DFT results

When Pu4LuCo3 in I4/mcm is calculated with r2SCAN (remark: doubtful), the net spin moment is 2.62 μB per atom.
We ran PBEsol on Gd₂InPd₆ in P-3m1, No. 164 (uniaxial [0001] strain of +0.75%) and found that its net spin moment is 1.57 μB per atom.